Simulation summary

formula	space group	case	method	remark	result
MoNi3Ga2	P4/mmm	-	r²SCAN	-	volume 12.2 Å^3/atom
Pb4SnS4Te	R3m	-	GGA-PBEsol	-	volume 26.7 Å^3/atom
MgHf$_{2}$In$_{3}$ intermetallic	P4/mmm, No. 123	mercury substitutional on indium (next to 4 Hf, 4 In and 4 Mg), 16.7% Hg-doped	LAK	-	density of states within about 0.4 eV of the Fermi energy 0.458 states/eV per atom
Ca2Pt2Pd2P3	I-4m2	-	vdW-DF3-opt2	doubtful: it includes the strain energy of another functional's geometry	formation enthalpy -0.97 eV atom⁻¹
La$_{3}$Cu intermetallic	Imm2, No. 44	neutral lanthanum-on-copper antisite defect, calculated in a cell of 36 atoms	GGA-PBEsol	-	density of states within about 0.4 eV of the Fermi energy 1.214 states/eV per atom
FePt2Zn	P4/mmm	-	GGA-PBEsol	-	polycrystalline longitudinal sound velocity 4.648 km/s; polycrystalline shear wave velocity 2.398 km/s; θ$_{D}$ from the mean sound velocity 334.1 K
tantalum tungsten molybdenum sulfide Ta$_{2}$WMoS$_{8}$	Imm2, No. 44	bromine substitutional on sulfur (site 4 of 4), 1 out of 16	PET-OMat-S (machine-learned potential)	doubtful: it includes the strain energy of another functional's geometry	substitution energy 1.04 eV
YIrZn$_{4}$ intermetallic	F-43m, No. 216	neutral iridium-on-zinc antisite defect, 24 atoms per supercell, pure elements as reference	HSE	doubtful: it includes the strain energy of another functional's geometry	energy of formation 0.88 eV